{"formula": "La2Ni4InAl", "sg": "P-3m1", "xc": "r²SCAN", "reflectance at 450 nm [%]": 46, "reflectance at 550 nm [%]": 53, "reflectance at 633 nm [%]": 58, "reflectance at 650 nm [%]": 57}